First-principles data

| compound | case | method | remark | lowest principal static permittivity | middle principal static permittivity | highest principal static permittivity |
|---|---|---|---|---|---|---|
| rutile cell of 8 TiO₂ formula units with 4 Ti replaced with In and 2 O atoms removed | lowest arrangement found, stress-free, space group Imma, the ideal rutile cell's axes a ≤ b, single domain at 0 K and fixed strain | r2SCAN+rVV10 with PBEsol's Born charges and ε∞ | this method missed its lab check; the rutile cell is probably only metastable; undoped rutile TiO2 comes out much too soft | 10.7 | 19.2 | 25.8 |
| Al/Ta co-substituted anatase TiO₂ with 4 Al and 4 Ta on the Ti sublattice per 8 f.u. | lowest arrangement found, stress-free, space group P2/c, the ideal anatase cell's axes a ≤ b, single domain at 0 K and fixed strain | PBEsol | the same calculation in r2SCAN+rVV10 missed its lab check | 12.5 | 13.5 | 14.7 |
| rutile TiO₂ with 1 Ti replaced by Zr in a supercell of 8 formula units | (110) film clamped to the lattice of RuO2, space group P1, the ideal rutile cell's axes a ≤ b, single domain at 0 K and fixed strain | r2SCAN+rVV10 with PBEsol's Born charges and ε∞ | this method missed its lab check; a very soft mode makes the permittivity uncertain normal to the film; functionals give different space groups; for one orientation of the dopants; the cell is polar, so this may be a frozen ferroelectric's response; undoped rutile TiO2 comes out much too soft | 214 | 260 | 1410 |
| anatase TiO2 with 2 Si for Ti in 8 formula units | one quasi-random cell, stress-free, space group C2/m, the ideal anatase cell's axes a ≤ b, single domain at 0 K and fixed strain | r2SCAN+rVV10 with PBEsol's Born charges and ε∞ | this method missed its lab check | 21.7 | 32.5 | 33.6 |
| Al-doped rutile TiO₂ with 2 Al replacing Ti and 1 O vacancy per 16 formula units | lowest arrangement found, (101) film strained 50% of the way to the lattice of IrO2, space group P1, the ideal rutile cell's axes, single domain at 0 K and fixed strain | PBEsol | the same calculation in r2SCAN+rVV10 missed its lab check; the rutile cell can't hold a distortion that may lower it; functionals give different space groups; for one orientation of the dopants; the cell is polar, so this may be a frozen ferroelectric's response; undoped rutile TiO2 comes out much too soft | 69.9 | 144 | 396 |
| anatase TiO2 with 1 Bi for Ti and 1 Ta for Ti in 8 formula units | lowest arrangement found, stress-free, space group P1, the ideal anatase cell's axes a ≤ b, single domain at 0 K and fixed strain | LDA | the same calculation in r2SCAN+rVV10 missed its lab check; the cell is polar, so this may be a frozen ferroelectric's response | 25.8 | 45.3 | 122 |
| Ruddlesden-Popper-type Ca₂ZrO₄ | (001) film at -2% biaxial strain, space group Pbca, the ideal Ruddlesden-Popper cell's axes a ≤ b, single domain at 0 K and fixed strain | r2SCAN+rVV10 with PBEsol's Born charges and ε∞ | not checked against measurements | 15.9 | 21.5 | 23.4 |
| MgO in the rock-salt structure with Be occupying 6 of the 16 Mg sites in the cell | lowest arrangement found, stress-free, space group P1, pseudocubic axes a ≤ b ≤ c, single domain at 0 K and fixed strain | PBEsol | the same calculation in r2SCAN+rVV10 missed its lab check; the rock-salt cell is probably only metastable; the rock-salt cell is far from its ideal form; r2SCAN+rVV10 misses the rise in permittivity seen in real (Be,Mg)O films | 6.74 | 8.23 | 19.3 |
| MgO in the rock-salt structure with Be occupying 2 of the 16 Mg sites in the cell | one quasi-random cell, (001) film at 0% biaxial strain, space group Cm, pseudocubic axes a ≤ b, single domain at 0 K and fixed strain | LDA | the same calculation in r2SCAN+rVV10 missed its lab check; r2SCAN+rVV10 misses the rise in permittivity seen in real (Be,Mg)O films | 9.20 | 9.99 | 10.4 |
| CaZrO₃ perovskite | (111) film at +2% biaxial strain, space group P21/c, pseudocubic axes a ≤ b ≤ c, single domain at 0 K and fixed strain | PBEsol | not checked against measurements | 32.7 | 34.5 | 75.9 |
| LaAlO₃ perovskite | (001) film at +1% biaxial strain, space group Imma, pseudocubic axes a ≤ b, single domain at 0 K and fixed strain | LDA | not checked against measurements | 24.2 | 25.1 | 30.2 |
| TiO₂:Ta (anatase, 4 Ta in place of Ti plus 1 vacant Ti site per 16 f.u.) | lowest arrangement found, stress-free, space group C2, the ideal anatase cell's axes a ≤ b, single domain at 0 K and fixed strain | LDA | the same calculation in r2SCAN+rVV10 missed its lab check; functionals disagree over twofold along one direction; functionals disagree on whether it's polar; the cell is polar, so this may be a frozen ferroelectric's response | 23.5 | 71.2 | 72.2 |
| rutile-structured TiO₂ with Ti-site co-substitution of 1 Ba and 2 Ta per 8-f.u. supercell | lowest arrangement found, stress-free, space group Cm, the ideal rutile cell's axes a ≤ b, single domain at 0 K and fixed strain | LDA | the same calculation in r2SCAN+rVV10 missed its lab check; the rutile cell is probably only metastable; the rutile cell is partly reconstructed; undoped rutile TiO2 comes out much too soft | 10.2 | 28.6 | 36.5 |
| Ruddlesden-Popper Sr₃Ti₂O₇ with Sr-site Ba substitution (x = 1/2 per formula unit) | stress-free, space group Cmmm, the ideal Ruddlesden-Popper cell's axes a ≤ b, single domain at 0 K and fixed strain | PBEsol | the same calculation in r2SCAN+rVV10 missed its lab check | 30.2 | 248 | 262 |
| PbTiO₃ perovskite | (001) film at +2% biaxial strain, space group Amm2, pseudocubic axes a ≤ b, single domain at 0 K and fixed strain | LDA | the same calculation in r2SCAN+rVV10 missed its lab check; the cell is polar, so this may be a frozen ferroelectric's response | 30.2 | 156 | 380 |
| a (100) superlattice of rutile TiO2 and ZrO2 | 1 and 3 cation planes in turn, stress-free, space group P2, the ideal rutile cell's axes, single domain at 0 K and fixed strain | LDA | the same calculation in r2SCAN+rVV10 missed its lab check; the cell is polar, so this may be a frozen ferroelectric's response; undoped rutile TiO2 comes out much too soft | 29.9 | 35.3 | 39.4 |